Calculated properties

Task: estimate the rev-vdW-DF2 result for the surface reaction CH$_2$CH$_2$OH_ads → CHCH$_2$OH_ads + H_ads on single-crystal Ru(0001) (remark: not checked against measurements).
Answer: reaction energy (each species adsorbed separately) -0.27 eV

Task: estimate the RPBE//rev-vdW-DF2 result for the surface reaction CHOH_ads → CH_ads + OH_ads over Mo(321) (remark: not checked against measurements).
Answer: reaction energy (each species adsorbed separately) -2.33 eV

Q: What does optB88-vdW//rev-vdW-DF2 give for SiH$_2$OCH(CH$_2$N(CH$_3$)$_2$)(CH$_3$)* → SiHOCH(CH$_2$N(CH$_3$)$_2$)(CH$_3$)* + H* on the Ni(111) surface (remark: not checked against measurements)?
A: The reaction energy (each species adsorbed separately) is -0.40 eV.

Task: estimate the r2SCAN+rVV10 result for the reaction GeH3* + H* → GeH2* + H2(g) (elimination from an adsorbed fragment; the group's H leaves with the other site's H) at the two atoms of one dimer (Ge-GeH3 and Ge-H) on otherwise H-passivated Si(001)-2×1 surface (2.36 nm² cell) (remark: not checked against measurements).
Answer: reaction energy (to the separated products, at the best site found) 1.10 eV

Task: estimate the optB88-vdW//r2SCAN+rVV10 result for the reaction [C4H10N]H* + RuO4 → [C4H10N]ORuO2(OH)* at a full inhibitor layer of butylamine (bound by BuNH2 → C4H11N*; 1.7 per nm²), less one molecule per cell, on non-crystalline Si$_3$N$_4$ with 4.3 surface NH$_2$ and 4.3 surface NH per square nanometer (1.16 nm² cell) (remark: not checked against measurements; its edge-sharing tetrahedra may be unusually reactive; one patch of a glass that a learned potential made; the slab has a lower form).
Answer: reaction energy (from the separated reactants to the adsorbed products) -1.93 eV

Q: What does HSE06-D3(BJ)//r2SCAN+rVV10 give for the reaction O-H* + Hf(MeCp)2Me(OMe) → O-Hf(MeCp)2(OMe)* + CH4 (Hf(MeCp)2Me(OMe) = methoxo(methyl)bis(methylcyclopentadienyl)hafnium) at a full inhibitor layer of acetic acid (bound by AcOH + OH* → C2H3O2* + H2O; 3.4 per nm²) on a-SiO$_2$ (4.1 OH/nm²) (1.45 nm² cell) (remark: not checked against measurements; a spectator ligand has slipped on or left its metal; one patch of a glass that a learned potential made; the slab has a lower form)?
A: The reaction energy (from the separated reactants to the adsorbed products) is -0.84 eV and the reaction energy (from the separated reactants to the separated products) is -0.66 eV.

Q: What does optB88-vdW//rev-vdW-DF2 give for the surface reaction CCHCHO_ads → CCHCO_ads + H_ads on single-crystal Ir(111) (remark: not checked against measurements)?
A: The reaction energy (each species adsorbed separately) is -0.04 eV.

Task: estimate the rev-vdW-DF2 result for the surface reaction CH$_3$CH(CH$_3$)NC(CH$_3$)NC(CH$_2$)CH$_2$_ads → CH$_3$C(CH$_3$)NC(CH$_3$)NC(CH$_2$)CH$_2$_ads + H_ads on single-crystal Cu(111) (remark: not checked against measurements).
Answer: reaction energy (each species adsorbed separately) 0.71 eV

Task: estimate the r2SCAN+rVV10//rev-vdW-DF2 result for the cleavage of adsorbed SiBr$_3$ into adsorbed SiBr$_2$ and one Br adatom on the Si-terminated (021) face of TiSi$_2$ in the C49 structure (lattice constants ordered a < c < b) (remark: not checked against measurements).
Answer: reaction energy (each species adsorbed separately) -0.83 eV

Task: estimate the rev-vdW-DF2 result for SiClF$_2$* → SiClF* + F* on the Si-terminated CoSi$_2$(111) surface (remark: not checked against measurements).
Answer: reaction energy (each species adsorbed separately) 0.44 eV

Task: estimate the rev-vdW-DF2 on r2SCAN+rVV10 geometries result for the reaction Hf-O + HBr → Hf-Br + H-O of one molecule with one Hf-O bond in amorphous HfO2 (at one 2.08 Å bond picked for a low product, with the attacked Hf bonded to 6 O, and the leaving O to 3 Hf at angles of 111° and 139° to the bond) (remark: the same calculation in r2SCAN+rVV10 missed its lab check on reaction energies; a learned potential made the glass; other bonds change too; the search is unsure in glasses with a metal; the molecule falls apart with no barrier).
Answer: reaction energy (from the free gas and the empty glass, negative if favourable) 0.10 eV

Task: estimate the HSE06-D3(BJ)//r2SCAN+rVV10 result for the reaction OH* + PhSH → SPh* + H2O (PhSH = benzenethiol) on a-Al$_2$O$_3$ (7.2 OH/nm²) (1.11 nm² cell) (remark: not checked against measurements; one patch of a glass that a learned potential made; the slab has a lower form).
Answer: reaction energy (from the separated reactants to the adsorbed products) -0.59 eV, reaction energy (from the separated reactants to the separated products) -0.23 eV, reaction energy (from the separated reactants to the separated products, with the surface annealed) -0.39 eV and desorption energy of the gaseous product 0.36 eV

Task: estimate the r2SCAN+rVV10//rev-vdW-DF2 result for the reaction SiH2N(CH3)2* → SiHN(CH3)2* + H* on Si-terminated ZrSi2(021) (axes c < a < b) (remark: not checked against measurements).
Answer: reaction energy (each species adsorbed separately) -0.40 eV

Q: What does RPBE//rev-vdW-DF2 give for dissociation of adsorbed SiHCH3 into SiCH3* and H* on Si-terminated t-MoSi2(112) (tetragonal) (remark: not checked against measurements; the surface itself rearranges)?
A: The reaction energy (each species adsorbed separately) is -0.31 eV.

Q: What does rev-vdW-DF2 give for SiHN(CH$_3$)$_2$* dissociation into N(CH$_3$)$_2$* + SiH* on the silicon-terminated (210) surface of TiSi (b < c < a setting) (remark: not checked against measurements)?
A: The reaction energy (each species adsorbed separately) is 0.56 eV.

Task: estimate the RPBE//r2SCAN+rVV10 result for the reaction Et2S → C4H9S* + H* (by C-H scission; Et2S = diethyl sulfide) on W (110), bare (1.13 nm² cell) (remark: not checked against measurements).
Answer: reaction energy (from the separated reactants to the adsorbed products, with the surface annealed) -1.32 eV

Task: estimate the rev-vdW-DF2 result for SiCl$_2$* → SiCl* + Cl* on the Si-terminated Mo$_3$Si(110) surface (remark: not checked against measurements).
Answer: reaction energy (each species adsorbed separately) 0.01 eV

Q: What does r2SCAN+rVV10 give for the reaction PhSH → SH* + C6H5* (PhSH = benzenethiol) on bare (100) face of TiN (1.16 nm² cell) (remark: not checked against measurements)?
A: The reaction energy (from the separated reactants to the adsorbed products) is -1.65 eV.

Q: What does r2SCAN+rVV10//rev-vdW-DF2 give for CH$_2$CH* → C$_2$H$_2$* + H* on the Al-terminated Al$_3$Ti(110) surface (remark: not checked against measurements)?
A: The reaction energy (each species adsorbed separately) is -0.04 eV.